Calculations on Rb3Cu8S6 (space group C2/m) with DFT (r2SCAN) yield an elastic constant (C44) of 15.9 GPa, an elastic constant (C55) of 13.0 GPa, an elastic constant (C66) of 18.2 GPa, an elastic constant (C15) of 2.1 GPa, an elastic constant (C25) of 3.4 GPa and an elastic constant (C35) of 9.1 GPa. With r2SCAN+U, we obtain for CaCrO2I (space group C2/m) a nearest neighbours (Cr–O) of 1.88 Å, a nearest neighbours (Ca–O) of 2.25 Å and a nearest neighbours (Ca–I) of 3.12 Å. Calculations on Na3PuSb2Te6 (space group C2/m, monoclinic) with r2SCAN+rVV10 yield an electron effective mass of 10.00 m_e. With r2SCAN+rVV10, we obtain for 1T-zirconium(IV) sulfide a mean Bader charge (Zr) of 2.19 e and a mean Bader charge (S) of -1.10 e. With r2SCAN+rVV10, we obtain for NiRhSe4 (space group P2/m, monoclinic) a states at the Fermi level per eV per atom of its element (Ni 3d) of 0.20, a states at the Fermi level per eV per atom of its element (Rh 4d) of 0.31 and a states at the Fermi level per eV per atom of its element (Se 4p) of 0.32. With DFT (r2SCAN), we obtain for Pr2Mn2O3Se2 (space group I4/mmm) an electrons per atom (filled shells, Se 4p) of 4.9 and a band centre from the valence band top (filled shells, Se 4p) of -3.12 eV. With DFT (r2SCAN), we obtain for TiTaMnRh (space group P4mm, tetragonal) a field gradient Vzz (Ti) of -0.46 ×10²¹ V/m², a field gradient's asymmetry (Ti) of 0.00, a quadrupole coupling size (Ti) of 2.76 MHz, a highest NQR line (Ti) of 0.590 MHz, a field gradient Vzz (Ta) of 2.84 ×10²¹ V/m² and a field gradient's asymmetry (Ta) of 0.00. Calculations on ordered BaZn2Sn0.5Ge1.5 (space group P-4m2, tetragonal) with DFT (r2SCAN) yield an absorption of a small sphere in water (400 to 700 nm) of 11 μm²/μm³ and an absorption of a small sphere in water (700 to 1350 nm) of 6.7 μm²/μm³.